Compound; Space group; Theory; Volume [Å³/atom]
BiCl2LiO; P4/nmm; r2SCAN+rVV10; 18.7
3R-CCl2Lu2; -; optB86b-vdW; 20.1
Al2CoCuPt4; P4/mmm; DFT (r2SCAN); 13.8
Ag2CrO5; C2/m; DFT (r2SCAN); 15.6